Simulation summary

PBEsol predicts that Ca1 O2 S1 Si1 [P4mm] has a me* of 0.31 m_e.
HSEsol gives As1 Be1 K1 [P-6m2] a me* of 0.46 m_e.
optB86b-vdW predicts that In1 Se3 [P1] has a me* of 0.28 m_e.
LDA predicts that As7 B8 P1 [P3m1] has a me* of 0.31 m_e.
mTASK gives Ca1 Mg2 N1 Sb1 [P4/mmm] a me* of 0.17 m_e.
r2SCAN+D3(BJ) gives Cu4Ta3NbO12 [C2] (remark: doubtful) a me* of 2.08 m_e.
r2SCAN predicts that SrNb2O6 (strontium metaniobate) [P-31m] (remark: doubtful) has a me* of 1.66 m_e.
mBJ predicts that ScAlO3 (scandium orthoaluminate) [R32] has a me* of 2.73 m_e.
LDA gives Cl5 Cs2 O1 Ta1 [I4mm] (remark: doubtful) a me* of 1.15 m_e.
SCAN predicts that LuTaO4 (lutetium orthotantalate) [I-4m2] (remark: doubtful) has a me* of 0.51 m_e.
r2SCAN gives Nb1 Rb1 S2 [P-6m2] (remark: doubtful) a me* of 0.45 m_e.
r2SCAN+D3(BJ) predicts that Hf2 Pt1 S4 Se2 [P3m1] has a me* of 0.64 m_e.
LDA gives Ag1 In1 S4 Sn1 [I-4] a me* of 0.14 m_e.
PBEsol gives Br6 K1 Pb2 Tl1 [R3] a me* of 0.70 m_e.
PBEsol gives Cs1 Li1 Se1 [P42/mmc] a me* of 0.32 m_e.
r2SCAN gives Ag1 S4 Sc1 Zr1 [Imma] a me* of 0.37 m_e.